Simulation summary

Within r2SCAN, Li on Al's site in Ta2AlC (P63/mmc) is found to have a magnetic moment of Li of 0 μB, a relaxation volume of 1.1 Å³, a shortest Li-Ta distance of 2.87 Å and a shortest Li-Al distance of 3.01 Å.